corundum-type indium sulfide, +4.5% shear strain between [0001] and [1-100]
functional: HSE06
lowest optical phonon at the zone centre (negative if imaginary): 61.61 cm⁻¹

Pb4CGe3 (#115)
functional: r2SCAN
volume: 28.4 Å³/atom